NiAl (#166), Mn_Ni center, 1 of 16 replaced / r²SCAN / near-Fermi-level density of states (DOS, window half-width ≈ 0.4 eV): 0.461 states/eV per atom / near-EF spin polarization: -3.99 % / total spin moment ms of the cell: 3.62 Bohr magnetons / highest spin moment of any atom: 3.345 Bohr magnetons
TaNb3O10 (#1) / WC (remark: doubtful: it includes the strain energy of another functional's geometry) / E_f: -2.90 eV atom⁻¹